First-principles data

According to scalar-relativistic r2SCAN, an isolated neutral Mg–Pt atom pair (lowest electronic state found, spin-unrestricted) has a ⟨S²⟩ value at R = 0.25 Å of 0.00, a ⟨S²⟩ value at R = 0.3 Å of 2.02, a ⟨S²⟩ value at R = 0.35 Å of 2.01, a ⟨S²⟩ value at R = 0.4 Å of 2.01, a ⟨S²⟩ value at R = 0.45 Å of 0.00 and a ⟨S²⟩ value at R = 0.5 Å of 2.01.
At the scalar-relativistic r2SCAN level, an isolated pair of neutral Mo and Xe atoms (lowest electronic state found, spin-unrestricted) shows a ⟨S²⟩ value at R = 0.8 Å of 2.01, a ⟨S²⟩ value at R = 0.9 Å of 2.01, a ⟨S²⟩ value at R = 1 Å of 2.01, a ⟨S²⟩ value at R = 1.1 Å of 2.01, a ⟨S²⟩ value at R = 1.2 Å of 2.02 and a ⟨S²⟩ value at R = 1.3 Å of 6.01.
At the scalar-relativistic r2SCAN level, an isolated neutral Y–Xe atom pair (lowest electronic state found, spin-unrestricted) shows a ⟨S²⟩ value at R = 0.35 Å of 3.76, a ⟨S²⟩ value at R = 0.4 Å of 0.76, a ⟨S²⟩ value at R = 0.45 Å of 0.76, a ⟨S²⟩ value at R = 0.5 Å of 3.89, a ⟨S²⟩ value at R = 0.6 Å of 0.77 and a ⟨S²⟩ value at R = 0.7 Å of 0.76.
According to scalar-relativistic r2SCAN, an isolated neutral Sc–Lu atom pair (lowest electronic state found, spin-unrestricted) has a ⟨S²⟩ value at R = 0.7 Å of 2.01, a ⟨S²⟩ value at R = 0.8 Å of 2.02, a ⟨S²⟩ value at R = 0.9 Å of 0.00, a ⟨S²⟩ value at R = 1 Å of 0.00, a ⟨S²⟩ value at R = 1.1 Å of 6.01 and a ⟨S²⟩ value at R = 1.2 Å of 6.01.
According to scalar-relativistic r2SCAN, an isolated neutral Fe–Te atom pair (lowest electronic state found, spin-unrestricted) has a ⟨S²⟩ value at R = 2.2 Å of 6.06.
According to scalar-relativistic r2SCAN, an isolated neutral C–Zn atom pair (lowest electronic state found, spin-unrestricted) has a ⟨S²⟩ value at R = 0.9 Å of 2.01, a ⟨S²⟩ value at R = 1 Å of 2.01, a ⟨S²⟩ value at R = 1.1 Å of 2.01, a ⟨S²⟩ value at R = 1.2 Å of 2.02, a ⟨S²⟩ value at R = 1.3 Å of 2.03 and a ⟨S²⟩ value at R = 1.4 Å of 2.08.
At the scalar-relativistic r2SCAN level, the isolated neutral Ca–Ca diatomic system (lowest electronic state found, spin-unrestricted) shows a ⟨S²⟩ value at R = 1.1 Å of 2.01, a ⟨S²⟩ value at R = 1.2 Å of 2.02, a ⟨S²⟩ value at R = 1.3 Å of 2.02, a ⟨S²⟩ value at R = 1.4 Å of 2.02, a ⟨S²⟩ value at R = 1.5 Å of 2.02 and a ⟨S²⟩ value at R = 1.6 Å of 2.01.
According to scalar-relativistic r2SCAN, an isolated neutral B–Xe atom pair (lowest electronic state found, spin-unrestricted) has a ⟨S²⟩ value at R = 1.6 Å of 3.76, a ⟨S²⟩ value at R = 1.8 Å of 0.76, a ⟨S²⟩ value at R = 2 Å of 0.76, a ⟨S²⟩ value at R = 2.2 Å of 0.76, a ⟨S²⟩ value at R = 2.4 Å of 0.76 and a ⟨S²⟩ value at R = 2.6 Å of 0.76.
At the scalar-relativistic r2SCAN level, an isolated pair of neutral Ca and Br atoms (lowest electronic state found, spin-unrestricted) shows a ⟨S²⟩ value at R = 0.25 Å of 0.75, a ⟨S²⟩ value at R = 0.3 Å of 0.75, a ⟨S²⟩ value at R = 0.35 Å of 0.75, a ⟨S²⟩ value at R = 0.4 Å of 0.75, a ⟨S²⟩ value at R = 0.45 Å of 0.76 and a ⟨S²⟩ value at R = 0.5 Å of 0.75.
At the scalar-relativistic r2SCAN level, an isolated pair of neutral P and V atoms (lowest electronic state found, spin-unrestricted) shows a ⟨S²⟩ value at R = 1.6 Å of 2.03, a ⟨S²⟩ value at R = 1.8 Å of 2.13 and a ⟨S²⟩ value at R = 2 Å of 2.55.
According to scalar-relativistic r2SCAN, an isolated pair of neutral C and Co atoms (lowest electronic state found, spin-unrestricted) has a ⟨S²⟩ value at R = 0.8 Å of 0.75, a ⟨S²⟩ value at R = 0.9 Å of 0.75, a ⟨S²⟩ value at R = 1 Å of 0.75, a ⟨S²⟩ value at R = 1.1 Å of 0.75, a ⟨S²⟩ value at R = 1.2 Å of 0.75 and a ⟨S²⟩ value at R = 1.3 Å of 0.75.
According to scalar-relativistic r2SCAN, an isolated neutral F–Ba atom pair (lowest electronic state found, spin-unrestricted) has a ⟨S²⟩ value at R = 0.5 Å of 3.77, a ⟨S²⟩ value at R = 0.6 Å of 0.76, a ⟨S²⟩ value at R = 0.7 Å of 0.75, a ⟨S²⟩ value at R = 0.8 Å of 0.76, a ⟨S²⟩ value at R = 0.9 Å of 0.75 and a ⟨S²⟩ value at R = 1 Å of 0.75.